Crystal  Symmetry  Case  Functional  Remark  Substitution energy [eV]
Sn3Pd2RuMg3  P-62m  Ge_Sn, 1 in 9  GGA-PBEsol  -  0.03
chalcopyrite CdSiAs2  I-42d  N substituting for As, 1 in 16  r2SCAN+D4  -  0.06
Pb2K2O3  I2_13  Cl_O, 1 in 12  optPBE-vdW  doubtful: it includes the strain energy of another functional's geometry  1.25
AgYBaTe3  Cmcm  As_Te (3-fold site), 1 in 18  rev-vdW-DF2  doubtful: it includes the strain energy of another functional's geometry  1.43
alpha-V2Zn3O8  -  Hg_Zn (site 2 of 2), 1 in 6  GGA-PBEsol  -  2.92
Ca2Zn3Ga4Si  C222  In substituting for Ga (site 2 of 3), 1 in 12  HSE06  -  0.22
chalcopyrite MgSiP2  -  Be_Mg, 1 in 10  SCAN+rVV10  doubtful: it includes the strain energy of another functional's geometry  0.89
ZrI2Cl  Ama2  Ta_Zr, 1 in 8  optB86b-vdW  doubtful: it includes the strain energy of another functional's geometry  2.75
L12 Rh3Ta  Pm-3m  Pd_Ta, 1 in 8  PET-OMat-S (machine-learned potential)  -  3.21
RaAl2Te4  I422  K substituting for Ra, 1 in 4  GGA-PBEsol  -  2.41
GaNiPt2  P4/mmm  Zn_Pt, 1 in 16  r²SCAN  -  -0.17
In3CuIr2Mg3  P-62m  Cd_Mg, 1 in 9  r²SCAN  -  0.74
CuIr2O6  P4_2/mnm  F_O (site 1 of 2), 1 in 24  r²SCAN  -  -0.85
TiBe  Pm-3m  Cu_Ti, 1 in 32  SOGGA11  doubtful  0.85
W7Ta  P-4m2  Ti_Ta, 1 in 4  HSE06  doubtful: it includes the strain energy of another functional's geometry  0.10
tetragonal H6PNO4  -  Sb_P, 1 in 4  PBEsol+D3(BJ)  doubtful: it includes the strain energy of another functional's geometry  5.08